Computed values

We ran r2SCAN on CoPt5Cu4 (P4/mmm) (remark: metallic, and in good metals electrons carry most of the heat) and found that its K/G is 2.91, its speed of longitudinal sound waves is 4.44 km/s, its transverse sound velocity is 2.15 km/s, its average sound velocity is 2.42 km/s, its Debye temperature is 303 K and its minimum lattice thermal conductivity κ_min is 0.86 W/(m K).

When Ir4AgB3 (Pmmm) is calculated with r2SCAN, the real part ε1 of the complex permittivity for 633 nm light is 3.6 and the imaginary part of the dielectric function at 633 nm is 14.